DFT results

At the a collision-limit estimate on r2SCAN-D4//PBE0-D3(BJ) level, the gas-phase reaction SiMe(NMe2)3 → SiMe(NMe2)2 + NMe2 (remark: not checked against measurements) shows a log10 of an upper bound on the high-pressure rate constant in s⁻¹ at 200 °C of -20.0, a log10 of an upper bound on the high-pressure rate constant in s⁻¹ at 300 °C of -12.9 and a log10 of an upper bound on the high-pressure rate constant in s⁻¹ at 400 °C of -7.9.